Computed values

Formula & Case & Method & Remark & Lower limit of log10 of the uptake rate on oxidised Ru over that on SiO$_{2}$ at 150 °C & Lower limit of log10 of the uptake rate on oxidised Ru over that on SiO$_{2}$ at 250 °C & Upper limit of the base-10 logarithm of the uptake rate on oxidised ruthenium relative to SiO$_{2}$ at 150 °C & Upper limit of the base-10 logarithm of the uptake rate on oxidised ruthenium relative to SiO$_{2}$ at 250 °C \\
\hline
disordered RuO2 layer on Ru(0001), with 3.8 OH per nm² (a model of ruthenium's native oxide) versus amorphous SiO2 with 4.1 OH per nm² & initial uptake of HfCl4 after the inhibitor bis(dimethylamino)dimethylsilane (100 Pa; a full layer wherever it stays), P$_{prec}$ = 10 Pa & transition-state theory on rev-vdW-DF2//r2SCAN+rVV10 (no better than guessing on published processes) & this method missed its lab check on sticking probabilities; first steps on ideal surfaces, not a film's selectivity; one patch of a glass that a learned potential made; the limits are for a further step that takes 1 s or no time; the slab has a lower form; this approach missed its lab check on selectivity; uptake on SiO2 is rough; uptake on oxidised Ru is rough & -1.7 & -4.0 & 1.6 & 2.2 \\